First-principles data

formula, space group, functional, cell volume per atom [Å³ per atom]
orthorhombic Pt₃NiPd₂Si₄, Amm2, r2SCAN, 13.8